1. intermetallic Sr2PtAl [No. 38]: PBEsol mean atomic volume 29 Å3/atom
2. intermetallic ScRh2Ni [No. 123]: LDA mean atomic volume 13 Å3/atom
3. TaIr2In [I4/mmm]: BLYP mean atomic volume 17 Å3/atom
4. AlAs2B3P2 [No. 156]: PBEsol density of states within about 0.2 eV of the Fermi energy 0.216 states/eV per atom
5. ordered SrCuP0.5As0.5 [No. 187]: r2SCAN density of states within about 0.2 eV of the Fermi energy 0.065 states/eV per atom
6. Ag2HgS4Si [No. 121]: PBEsol (remark: doubtful: two programs disagree under PBEsol) hole eff. mass (directional harmonic avg.) 0.849 m_e
7. iron cobalt silicide Fe2Co3Si [No. 164]: HSE06 density of states within about 0.2 eV of the Fermi energy 0.112 states/eV per atom, degree of spin polarisation around EF 100 %, G_VRH 121.0 GPa, E_VRH 303.3 GPa, c11 384.8 GPa, c12 122.2 GPa
8. Ta2O5 (tantalum pentoxide) [No. 65]: revPBE0 computed VBM–CBM gap 4.4 eV [experimental value: Ta2O5 (orthorhombic): band gap = 4.1 eV]